Compound & Symmetry & System & Theory & E_f [eV/atom] \\
\hline
MgRu2Sb & Fm-3m & - & r²SCAN & -0.23 \\
ZnGeN2 & P-4m2 & - & r²SCAN & -0.29 \\
Li3YBi2 & I-42d & - & r²SCAN & -0.71 \\
RbRuI3 & P63/mmc & - & r²SCAN & -0.67 \\
Sr3Mn2Ni4As6 & I4/mmm & - & r²SCAN & -0.79 \\
Cs2SrSn4 & Cmcm & - & GGA-PBE & -0.31 \\
GeICl & P3m1 & - & rev-vdW-DF2 & -0.62 \\
Tl3PS4 & P21 & no spin & r²SCAN+rVV10 & -0.47 \\
ScInS2 & R-3m & - & r²SCAN & -1.50 \\
LiNi2Ga & Fm-3m & - & r²SCAN & -0.31 \\
Cs2NaSb7 & P1 & - & HSEsol & -0.25 \\
Li2VHO2 & P-3m1 & - & r²SCAN & -1.85 \\
Ce2Os3Pt & P63/mmc & non-spin-polarized & GGA-PBE & -0.38 \\
Ca2PbS3 & P-3m1 & - & r²SCAN & -1.85 \\
Ti2Pd2Pb & P4/mbm & - & r²SCAN & -0.40 \\
C2PN3Cl4 & Cmcm & - & r²SCAN+D4 & -0.28 \\
LiPaCu2P2 & P-3m1 & - & r²SCAN & -0.72 \\
La2HgThO6 & R-3m & - & HSE & -3.09 \\
KLaPd2O4 & P4/mmm & - & r²SCAN & -1.77 \\
Ba2BeIrO6 & P-3m1 & - & r²SCAN & -2.14 \\
CsK2LiSn4 & Cmcm & - & r²SCAN & -0.39 \\
Rb2Ti2O5 & C2/c & - & r²SCAN+U & -2.80 \\
WMo3O8 & P1 & - & r²SCAN & -2.12 \\
CdCr2SeS3 & Imm2 & - & r²SCAN & -0.96 \\
Rb2Mn4O3F9 & R3 & - & r²SCAN+U & -2.63 \\
LiNi3O4 & I4/mmm & - & r²SCAN & -1.33 \\
KCuThS3 & Cmcm & - & r²SCAN & -1.69 \\
Li3Hg & Pnma & - & r²SCAN & -0.22 \\
NbMnAs & P-62m & - & r²SCAN & -0.52 \\
TiRuOsGe & P4/nmm & - & r²SCAN & -0.60 \\
KRuCl6 & F-43m & - & r²SCAN+rVV10 & -1.13 \\
EuBO3 & P21 & - & r²SCAN & -2.94 \\